First-principles data

formula & system & functional & remark & result \\
\hline
TiN(111), with a full layer of O in the places of the next N, and H on one O in three, carrying the product of O-H* + Mo(MeCp)(CO)2(NO) → O-Mo(CO)2(NO)* + MeCpH & reaction Mo(CO)2(NO)* + H2 → Mo(CO)(NO)(H2)* + CO, 0.93 nm² slab cell, gas phase at 10 Pa & transition-state theory on optB88-vdW//r2SCAN+rVV10 & not checked against measurements & activation energy from the local Arrhenius slope for gaseous product desorption at 250 °C 0.18 eV; log10 of the desorption rate constant of the gaseous product in s⁻¹ at 250 °C 12.1 \\
α-cristobalite SiO2(101) with 4.9 Q³ silanols per nm² & reaction Ru(tmm)(CO)3 → Ru(tmm)(CO)2* + CO (Ru(tmm)(CO)3 = tricarbonyl(trimethylenemethane)ruthenium) at a full inhibitor layer of (dimethylamino)trimethylsilane (bound by SiMe3(NMe2) + H* → SiC3H9* + C2H7N; 2.5 per nm²), 1.63 nm² surface unit cell & r2SCAN+rVV10 & - & q_Bader of the reacting O atom at the transition state -1.44 e; q_Bader of the reacting Ru atom at the transition state 0.89 e; q_Bader of the reacting C atom at the transition state 1.10 e \\
amorphous HfO2 with 6.7 OH per nm² & reaction SiMe2(C2H4CF3)(NMe2) → SiMe2(C2H4CF3)* + NMe2* (SiMe2(C2H4CF3)(NMe2) = (dimethylamino)dimethyl(3,3,3-trifluoropropyl)silane), 1.19 nm² cell & optB88-vdW//r2SCAN+rVV10 & r2SCAN+rVV10 missed its lab check on barriers; one patch of a glass that a learned potential made; other bonds change too; the saddle covers only part of the step & activation energy Ea referenced to the adsorbed state 0.89 eV; ETS relative to the separated reactants -0.54 eV \\
W(110)-(2×1)-O (0.5 ML, threefold hollow sites) & reaction MoO2Cl2 → MoO2Cl* + Cl* at a full inhibitor layer of (dimethylamino)trimethylsilane (bound by SiMe3(NMe2) → SiC3H9* + C2H6N*; 1.2 per nm²), 1.70 nm² surface unit cell & rev-vdW-DF2//r2SCAN+rVV10 & not checked against measurements & reaction energy from the separated reactants to the adsorbed products -1.96 eV \\
bare Ru(0001) & reaction Hf(NMe2)4 → Hf(NMe2)3* + NMe2* (Hf(NMe2)4 = tetrakis(dimethylamido)hafnium) at a full inhibitor layer of 1-octanethiol (bound by OctSH → C8H17S* + ½ H2; 5.7 per nm²), 1.57 nm² cell, gas at 10 Pa & transition-state theory on r2SCAN+rVV10 & not checked against measurements; from a constrained structure, not a true saddle; with estimated vibrations & log10 of the pre-exponential factor for the reaction from the adsorbed state in s⁻¹ at 250 °C 8.6; lg(k/s⁻¹) for the reaction starting from the adsorbed state, 250 °C -83.5 \\
Cu(111) (clean surface) & reaction Al(iBu)3 → C12H26Al* + H* (by C-H scission; Al(iBu)3 = triisobutylaluminium) at a full inhibitor layer of aniline (bound by aniline → C6H6N* + ½ H2; 5.4 per nm²), 1.48 nm² surface unit cell & r2SCAN+rVV10 & a surface atom is drawn up, over an unknown barrier; an unconfirmed saddle & q_Bader of the reacting Cu atom at the transition state 0.57 e; q_Bader of the reacting C atom at the transition state -0.05 e; q_Bader of the reacting H atom at the transition state -0.43 e \\